HSE06 at r2SCAN's lattice predicts that the carbon–lanthanum complex (C$_{Al}$–La$_{Al}$) in corundum (Al$_{2}$O$_{3}$) (charge -2, C1 symmetry, local vibrational mode: the highest of 2) (remark: its lab check passed, but had no case like this) has a harmonic vibrational wavenumber of 1101 cm-1. rev-vdW-DF2 predicts that one Sc atom filling a single Ti vacancy 1.0 Å beneath the Si-terminated (111) facet of TiSi$_{2}$ (C54) (lattice constants ordered a < b < c) (remark: the clean surface is partly reconstructed) has a vertical offset of Sc above the highest atoms of the clean substrate of -0.73 Å, an off-centre displacement of the scandium atom of 0.24 Å, a Sc–Si NN distance of 2.57 Å, a Sc–Ti NN distance of 3.19 Å, a Bader charge on Sc of 1.31 e and a largest host-lattice atomic displacement u$_{max}$ of 0.25 Å. r²SCAN gives La on Mo's site in Mo3Si [Pm-3n] (remark: not checked against measurements) a La impurity formation energy, referenced to bulk La and bulk Mo of 3.96 eV. HSE06 predicts that the tin–hydrogen complex (Sn$_{Si}$–H$_{i}$) in α-quartz SiO$_{2}$ (N↑ − N↓ equivalent to 1 μB at q = 0 and 0 μB at q = -1) (remark: it has rearranged away from the named sites; the carrier changes its orbital on the way; such barriers missed their lab check, and real ones can be far lower) has a ΔE$_{b}$ for electron capture, q = 0 (classical, from potential energy curves along the configuration coordinate) of 1.26 eV, a Marcus barrier height for electron trapping at the defect with charge 0 of 0.48 eV and a Marcus barrier for hole capture in charge state -1 of 1.19 eV. PBE0-D3(BJ)//ωB97X-D3(BJ) predicts that the gas-phase ion-pair formation e⁻ + As(NEtMe)2(OH) → As(NEtMe)(OH)⁻ + NEtMe⁺ (rearranged) + e⁻ (remark: not checked against measurements) has a thermochemical reaction threshold ΔE(0 K) of 6.92 eV. r2SCAN+rVV10//rev-vdW-DF2 gives Al(N(CH$_{3}$)$_{2}$)F$_{2}$ on the Al/Ru-terminated RuAl(110) surface (remark: the same calculation in rev-vdW-DF2 missed its lab check; the slab's lower magnetic state isn't used) an E$_{ad}$ (negative = bound) of -2.60 eV and a reaction energy of formation from solid aluminum and the gases CH$_{4}$, NH$_{3}$, HF and H$_{2}$ of -3.39 eV. rev-vdW-DF2 gives an ordered monolayer of the amine C18H39N (R-NH2 → RNH2*, R = octadecyl) on bare CoSi2(111), ending in a Si-Co-Si trilayer (3.28 × 10¹⁴ molecules/cm², 2 per cell) (remark: this kind of calculation missed its lab check; such changes were mostly too negative) a ΔΦ of -2.76 eV. r2SCAN+rVV10 predicts that the reaction Ti-O + CH3OH → Ti-OCH3 + H-O of one molecule with one Ti-O bond in amorphous TiO$_{2}$ network (in the cleavage product of an individual 1.84 Å Ti–O bond chosen for a low-lying transition state, target Ti bearing 6 O, departing O shared by 2 Ti, bridging angle 101°) (remark: a learned potential made the glass; other bonds change too) has a Bader charge on Ti at the site of attack of 2.31 e, a Bader charge on the leaving O atom of -1.30 e, a net Bader charge on the reacting molecule's O of -1.12 e and a Bader charge of the transferred hydrogen of 0.65 e.